Computed values

We ran B2GP-PLYP-D3(BJ)//ωB97X-D3(BJ) on gaseous AgBr (name: silver monobromide) (remark: not checked against measurements; includes a large, rough spin-orbit shift) and found that its adiabatic ionisation energy is 9.28 eV.
When gaseous CH3CHF2 (name: 1,1-difluoroethane) is calculated with r2SCAN-D4//ωB97X-D3(BJ), the adiabatic ionisation energy is 11.25 eV.
We ran r2SCAN-D4//ωB97X-D3(BJ) on gaseous H2CS (name: thioformaldehyde) and found that its adiabatic ionisation energy is 9.14 eV.
We ran CCSD(T)//ωB97X-D3(BJ) on gaseous PHMe2 (name: dimethylphosphine) (remark: not checked against measurements) and found that its adiabatic ionisation energy is 8.32 eV.